Task: estimate the r²SCAN + Landauer transport result for the asymmetric 45.0° grain boundary (4 -4 1)/(-1 -14 10) (Σ99) in fluorite CoSi2 (remark: this method missed its lab check on pure metals' clean boundaries).
Answer: Sharvin-corrected specific resistance 2.24 fΩ m², ⟨R⟩ for electrons impinging from the (4 -4 1) grain 64.3 %, ⟨R⟩ for electrons impinging from the (-1 -14 10) grain 64.1 % and Landauer G/A 0.2867 ×10¹⁵ S/m²